Simulation summary

Crystal	Symmetry	Method	Result
Ba2Au3Sn6	P-62m	r²SCAN	mean Bader basin volume (Ba) 27.8 Å³; mean Bader basin volume (Au) 29.1 Å³; mean Bader basin volume (Sn) 27.6 Å³
La3RuAl3Sn2	P-62m	r²SCAN	shear modulus 41.2 GPa; Young's modulus 103 GPa; Poisson ratio 0.25; density 6.21 g/cm³; hydrostatic bulk modulus 66.2 GPa; universal anisotropy index 0.95
Fr2K4Fe2O5	C2/m	HSE06	theoretical least direct gap 3.03 eV; theoretical band gap with spin-orbit coupling 2.62 eV
Ag3(SeO4)F	P-43m	r²SCAN+SOC	valence spin splitting 0.00 meV; conduction spin splitting 0.00 meV
Bi10Se3	R-3m	r²SCAN+rVV10	elastic constant (C11) 82.4 GPa; elastic constant (C12) 27.6 GPa; elastic constant (C13) 26.5 GPa; elastic constant (C33) 36.3 GPa; elastic constant (C44) 23.2 GPa; elastic constant (C14) 12.8 GPa
MgPdPtCu	Pmmm	r²SCAN	reflectance (450 nm) 60 %; reflectance (550 nm) 61 %; reflectance (633 nm) 57 %; reflectance (650 nm) 57 %
Ca4PtAg3	Pm	r²SCAN	reflectance (450 nm) 51 %; reflectance (550 nm) 62 %; reflectance (633 nm) 61 %; reflectance (650 nm) 61 %
Sr3CoScO6	R-3c	r²SCAN+U	electron density of states mass 20 m_e; effective density of conduction states at 300 K 2.3e+21 per cm³; distance to the next conduction band 0.00 eV; hole mass 3.7 m_e; hole density of states mass 3.4 m_e; effective density of valence states at 300 K 1.6e+20 per cm³